{"compound": "Mg2AuIn8", "space_group": "P4/mmm", "system": "Au-197 Mossbauer data", "method": "r²SCAN", "quadrupolar splitting for Au [mm/s]": 0.16, "electric field gradient Vzz at Au [×10²¹ V/m²]": 1.48, "quadrupole asymmetry parameter for gold": 0.00}
{"compound": "Ni7Pt5", "space_group": "Pmmm", "method": "r2SCAN with spin–orbit coupling", "anisotropy constant K [MJ/m³]": 0.33, "MAE [meV per magnetic atom]": 0.044, "anisotropy field [T]": 1.3, "magnetic hardness parameter √(K/(μ₀M_s²))": 1.05, "theoretical maximum energy product [kJ/m³]": 74}
{"compound": "Sr5Bi2OS", "space_group": "P4/mmm", "method": "r2SCAN with spin–orbit coupling", "remark": "The undoped crystal's own electrons and holes change the coefficient by 10 μV/K or more up to 10¹⁸ per cm³ at 900 K, and the second set's often at heavier doping and lower temperature too. Those values hang on the gap, and on giving electrons and holes the same relaxation time. r2SCAN usually makes a gap too narrow. HSE06 gives these bands a gap of 0.90 eV", "intrinsic Saa(300 K) [μV K⁻¹]": 294, "intrinsic Scc(300 K) [μV K⁻¹]": -463}
{"compound": "SrAsSe2F", "space_group": "P4/nmm", "method": "r2SCAN+rVV10 shifted to the HSE06 gap", "direct optical absorption onset E_onset at 10 μm⁻¹ [eV]": 0.66, "α at 589 nm (direct transitions only) [per μm]": 65}
{"compound": "LaCu2F8", "space_group": "C2", "method": "r²SCAN", "density of states at the Fermi level [per eV per atom]": 0.17}
{"compound": "Ba2Ho(BO3)2Cl", "space_group": "P21/m", "system": "substitutional magnesium impurity at the holmium site (MgHo), at the defect's most favorable μ limit", "method": "r2SCAN with HSE06 band edges", "remark": "further charges may be stable", "defect formation energy with EF halfway between the VBM and CBM [eV]": 0.25}
{"compound": "KIrZnH6", "space_group": "P312", "system": "Ir-193 Mossbauer data", "method": "r²SCAN", "quadrupolar splitting for Ir [mm/s]": 0.56, "electric field gradient Vzz at Ir [×10²¹ V/m²]": 3.62, "quadrupole asymmetry parameter for iridium": 0.00}
{"compound": "Ti3Ir2Au", "space_group": "P4/mmm", "method": "r²SCAN", "electric field gradient Vzz at Ir [×10²¹ V/m²]": 4.92, "quadrupole asymmetry parameter for iridium": 0.00, "absolute value of the nuclear quadrupole coupling constant of iridium [MHz]": 97.2, "highest-frequency Ir NQR line [MHz]": 48.6, "electric field gradient Vzz at Au [×10²¹ V/m²]": -3.63, "quadrupole asymmetry parameter for gold": 0.00}
{"compound": "Sc5Ni2PtIn2", "space_group": "P4/mbm", "method": "r²SCAN", "electric field gradient Vzz at Pt [×10²¹ V/m²]": 9.14, "quadrupole asymmetry parameter for platinum": 0.00}
{"compound": "K2B12H12", "space_group": "Fm-3", "system": "600 K", "method": "r²SCAN", "percentage contribution of four-phonon processes to the scattering of heat-carrying phonons": 38, "tunnelling contribution as a percentage of thermal conductivity": 51}
{"compound": "Dy(OH)2Cl", "space_group": "P21/m", "system": "300 K", "method": "r2SCAN+rVV10", "percentage contribution of four-phonon processes to the scattering of heat-carrying phonons": 11, "tunnelling contribution as a percentage of thermal conductivity": 4}
{"compound": "Bi2MnTeO8", "space_group": "C2/m", "method": "r2SCAN+U", "logarithmic volume derivative of the magnetic moment": 0.33, "incompressibility K [GPa]": 122}
{"compound": "Rb5P2Br2", "space_group": "Cmce", "method": "HSE06", "theoretical minimum vertical gap between the valence and conduction bands [eV]": 0.74}
{"compound": "α-NaFeO2-type SrHfN2", "space_group": "R-3m", "system": "substitutional oxygen impurity at the nitrogen site (ON), at the defect's most favorable μ limit", "method": "r2SCAN with HSE06 band edges", "remark": "further charges may be stable", "formation energy (charge +1, Fermi level at VBM) [eV]": -1.15, "formation energy (charge 0, Fermi level at VBM) [eV]": 0.04}
{"compound": "double perovskite LiLa2IrO6", "method": "r²SCAN", "theoretical SOC-corrected band gap [eV]": 0.43}
{"compound": "CdZn4S5", "space_group": "P3m1", "system": "p-type transport", "method": "r2SCAN with spin–orbit coupling", "Seebeck coefficient (1e+18 cm⁻³ doping, 900 K) [μV K⁻¹]": 638, "Seebeck coefficient (1e+19 cm⁻³ doping, 900 K) [μV K⁻¹]": 440, "Seebeck coefficient (1e+20 cm⁻³ doping, 900 K) [μV K⁻¹]": 245, "Seebeck coefficient (1e+21 cm⁻³ doping, 900 K) [μV K⁻¹]": 105}